Formula, Space group, Case, Functional, Remark, Result
BeCaO2, I-42d, "(001) biaxial strain, ε_∥ = +1.5%, ε_⊥ = 0", HSE06 hybrid DFT, -, calculated VBM–CBM gap 6.40 eV
Mo6MnFeAl4C4, Cm, -, r2SCAN meta-GGA, -, density of states within about 0.4 eV of the Fermi energy 0.459 states/eV per atom; near-E_F spin polarization -16.64 %; highest spin magnetic moment among all atomic sites 2.228 Bohr magnetons
Mn5Fe, Cm, -, HSE06 hybrid DFT, -, density of states within about 0.2 eV of the Fermi energy 0.501 states/eV per atom
Ta2CrGe3C6, P3m1, lattice parameters set to Ta2TiGe3C6 values, r2SCAN meta-GGA, -, calculated VBM–CBM gap 0.00 eV
Cu2AgSb, P4/mmm, -, r2SCAN meta-GGA, -, average volume per atom 16.1 Å3/atom
Cr5PtPdNi3, Amm2, -, DFT (PBEsol), doubtful, net magnetic moment μ 0.21 μB/atom
Ga7N5P2, I-4m2, uniaxially strained by +2% along [001], DFT (PBEsol), -, calculated VBM–CBM gap 0.00 eV
H8N2ClF, F-43m, pressurized to 2.5 GPa, MS2, -, calculated VBM–CBM gap 6.24 eV
Ti4AgAl5, P4/mmm, -, MACE-MPA-0 (machine-learned potential), -, heat of formation -0.36 eV atom⁻¹
Ru2B3, P63/mmc, -, r2SCAN meta-GGA, -, density of states within about 0.2 eV of the Fermi energy 0.190 states/eV per atom
CuNi5Zn2, I4/mmm, lattice parameters set to CuNi5Al2 values, r2SCAN meta-GGA, -, net magnetic moment μ 0.23 μB/atom
Ba5SrLa2Zn8, I4/mmm, -, r2SCAN+SOC, doubtful, density of states within about 0.4 eV of the Fermi energy 0.805 states/eV per atom